DFT results

crystal, symmetry, case, method, remark, ¹⁷O A_iso [MHz], uniaxial hyperfine constant b of the oxygen-17 nucleus (A∥ = a + 2b) [MHz], ¹⁷O CQ [MHz], net unpaired spin inside the atomic Voronoi polyhedron [electrons]
HfZrO4, Pc, "C on O's site next to Y on Zr's site, polar orthorhombic phase, Hf and Zr in alternate (001) planes, charge 0, spin 1/2, on the O site with 2 Hf and 1 Zr at a mean 2.11 Å, about C1 symmetry, nucleus: O with 1 C at 1.42 Å, 2 Hf at 2.10 to 2.88 Å and 1 Zr at 2.19 Å, 1.42 Å from the atom with the most spin", PBEsol on HSE06 geometries, this charge is never the stable one, -6.22, -23.4, -6.31, 0.144